Simulation summary

Compound & Symmetry & System & Functional & d(Be–Se) of the most stretched bond at tensile strain ε = 12.5% [angstrom] & d(Be–Se) of the most stretched bond at tensile strain ε = 15% [angstrom] & d(Be–Se) of the most stretched bond at tensile strain ε = 17.5% [angstrom] & d(Be–Se) of the most stretched bond at tensile strain ε = 20% [angstrom] & d(Be–Se) of the most stretched bond at tensile strain ε = 22.5% [angstrom] & d(Be–Se) of the most stretched bond at tensile strain ε = 25% [angstrom] \\
\hline
BeSe & F-43m & in tension along [100], other stresses relaxed & r²SCAN & 2.297 & 2.314 & 2.331 & 2.349 & 2.368 & 2.388 \\